DFT results

| Formula | Symmetry | Functional | Electronic density of states near the Fermi level (within about 0.4 eV) [states/eV per atom] |
|---|---|---|---|
| ordered Ge₂.₅Si₂.₅C | P1 | r²SCAN+SOC | 0.109 |